Ag3F2 (space group P63/mmc) by r2SCAN -> E_form -0.97 eV per atom
tetragonal Hf3Te2 (space group I4/mmm, no. 139) by optB86b-vdW -> energy barrier for interlayer sliding 8.30 meV Å⁻², interlayer sliding barrier (at the harder gap if there are two) 8.30 meV Å⁻²
cubic LuWC2 (space group Fd-3m, no. 227) by r2SCAN -> E_form -0.37 eV per atom
rhombohedral Lu3AlO6 (space group R-3, no. 148) by a fit to the RPA's screening (on r2SCAN's bands) -> inverse range of the dielectric screening 1.46 Å⁻¹
tetragonal Cu2CdGe3S8 (space group P-4, no. 81) by HSE06 -> calculated smallest direct band-gap energy Eg,dir 2.28 eV, calculated SOC-corrected band gap 2.27 eV
cubic Ba2PbTiO6 (space group Fm-3m, no. 225), neutral O vacancy defect (Vac_{O}), O-rich by r2SCAN+rVV10 -> ΔEf 2.35 eV
rhombohedral Sm2Mg2NiCuBi4 (space group R3m, no. 160), (01-18) facet by r2SCAN -> non-dissociative H2 adsorption energy with the r2SCAN functional -0.60 eV
tetragonal RhCuZn2Sb2 (space group I-42d, no. 122), (110) facet by r2SCAN+rVV10 -> E_vac − EF 4.75 eV
monoclinic Rb2BeSiS4 (space group C2/c, no. 15) by r2SCAN -> E_form -1.25 eV per atom
Bi2S (space group P-3m1), (0001) surface by r2SCAN+rVV10 -> surface energy per unit area 0.15 J/m^2
orthorhombic CdIn3GeN5 (space group C2221, no. 20) by r2SCAN -> density ρ 6.84 g/cm^3, signed distance to the hull of all other phases (positive above) 26 meV per atom, cohesive energy 3.69 eV per atom
trigonal LiZn8Zr9N18 (space group P3m1, no. 156) by r2SCAN -> volume per atom 12.3 Å3/atom
triclinic Ag16CdIn15Se16S15I (space group P1, no. 1) by HSEsol -> E_form -0.52 eV per atom
rhombohedral Y2Te3 (space group R-3m, no. 166), element: Te by r2SCAN+rVV10 -> Te vacancy formation energy E_vac at the surface 3.65 eV
Pt3Si (space group C2/m) by r2SCAN -> weighted surface energy γ̄ (Wulff shape) 1.59 J/m^2, percentage area of the main crystallographic form in the equilibrium habit 31 %, flatness of the equilibrium crystal habit 1.01, elongation of the Wulff shape 1.03, Wulff crystal sphericity 0.94, E_f of a 5 nm nanoparticle -0.343 eV per atom
tetragonal TbYSb2 (space group P4/mmm, no. 123) by r2SCAN+rVV10 -> density ρ 6.88 g/cm^3, signed distance to the hull of all other phases (positive above) 0 meV per atom, electronic density of states at the Fermi level N(EF) 0.11 per eV per atom